DFT results

monoclinic hafnium dioxide, hafnium–oxygen divacancy, on O bonded to 3 Hf at 2.08 Å on average, magnetization 0 μB per cell at charge -2 and 1 μB per cell at charge -3, not the lowest-energy form at charge -2 / HISS (remark: such barriers missed their lab check, and real ones can be far lower) / height of the crossing point above the initial-state minimum in the configuration coordinate diagram, electron capture at q = -2 0.01 eV / Marcus activation energy for electron capture by the defect in charge state -2 0.02 eV